- Ga5InN6 (Pmm2): r2SCAN average volume per atom 12.1 Å^3/atom